DFT results

Calculations on a magnesium–tungsten defect pair (Mg_Zn–W_In) in ZnGaInO4 (P2/m, #10) (Ga and Zn ordered in rows, charge +2, spin 1/2, on the In site with 6 O at a mean 2.19 Å, about C1 symmetry, nucleus: Mg with 5 O at 1.95 to 2.18 Å, part of the defect, 3.6 Å from the atom with the most spin) with HSE06 hybrid DFT (remark: sensitive to the k-mesh; the isotropic part lacks core polarization) yield a principal value of A(²⁵Mg) with the lowest magnitude of -0.06 MHz, an intermediate-magnitude principal value of the ²⁵Mg hyperfine tensor of -0.07 MHz and a ²⁵Mg principal hyperfine coupling constant of largest magnitude of -0.34 MHz.
With HSE06 hybrid DFT, we obtain for Ti on Mg's site next to a vacancy of Mg in MgO (Fm-3m) (charge +2, spin 1, about C2v symmetry, nucleus: Mg with 6 O at 2.00 to 2.24 Å, 2.24 Å from the atom with the most spin, mean of 2 alike) (remark: HSE06, which gave the structure, may spread the hole too far; the isotropic part lacks core polarization) a principal value of A(²⁵Mg) with the lowest magnitude of 2.06 MHz, an intermediate-magnitude principal value of the ²⁵Mg hyperfine tensor of 3.21 MHz and a ²⁵Mg principal hyperfine coupling constant of largest magnitude of 3.21 MHz.
With HSE06 hybrid DFT, we obtain for Mg on Si's site next to Ti on Si's site in beta-Si3N4 (P63/m) (charge -1, spin 1/2, about C1 symmetry, nucleus: Mg with 4 N at 1.93 to 2.02 Å, part of the defect, 2.02 Å from the atom with the most spin) (remark: the isotropic part lacks core polarization) a principal value of A(²⁵Mg) with the lowest magnitude of 2.41 MHz, an intermediate-magnitude principal value of the ²⁵Mg hyperfine tensor of 2.86 MHz and a ²⁵Mg principal hyperfine coupling constant of largest magnitude of 2.97 MHz.
With HSE06 hybrid DFT, we obtain for a carbon–magnesium defect pair (C_Al–Mg_Al) in corundum (Al2O3) (charge +2, spin 1, about C1 symmetry, nucleus: Mg with 6 O at 1.94 to 2.25 Å, part of the defect, 1.97 Å from the atom with the most spin) (remark: the isotropic part lacks core polarization) a principal value of A(²⁵Mg) with the lowest magnitude of 0.91 MHz, an intermediate-magnitude principal value of the ²⁵Mg hyperfine tensor of 1.38 MHz and a ²⁵Mg principal hyperfine coupling constant of largest magnitude of 1.48 MHz.
With HSE06 hybrid DFT, we obtain for a magnesium–magnesium defect pair (Mg_Ga–Mg_Ga) in zincblende GaP (charge -1, spin 1/2, about C2v symmetry, nucleus: Mg with 4 P at 2.45 to 2.49 Å, part of the defect, 2.49 Å from the atom with the most spin, mean of 2 alike) (remark: probably depends on the cell's size; the isotropic part lacks core polarization) a principal value of A(²⁵Mg) with the lowest magnitude of 1.14 MHz, an intermediate-magnitude principal value of the ²⁵Mg hyperfine tensor of 4.37 MHz and a ²⁵Mg principal hyperfine coupling constant of largest magnitude of 4.39 MHz.